Calculated properties

Task: estimate the DFT (r2SCAN) result for calcium rhodium antimonide (Ca3Rh2Sb3) [Cmcm, orthorhombic].
Answer: plasma frequency 3.01 eV, rms Fermi velocity 4.27 ×10⁵ m/s, resistivity times mean free path 25.5 ×10⁻¹⁶ Ω m², lowest plasma frequency 2.33 eV, highest plasma frequency 4.01 eV and resistivity times mean free path along best axis 16.3 ×10⁻¹⁶ Ω m²

Q: What does DFT (r2SCAN) give for zinc indium arsenide (Zn4InAs3) [R-3m, rhombohedral]?
A: The plasma frequency is 2.38 eV, the rms Fermi velocity is 6.46 ×10⁵ m/s, the resistivity times mean free path is 58.0 ×10⁻¹⁶ Ω m², the lowest plasma frequency is 2.03 eV, the highest plasma frequency is 2.95 eV and the resistivity times mean free path along best axis is 40.2 ×10⁻¹⁶ Ω m².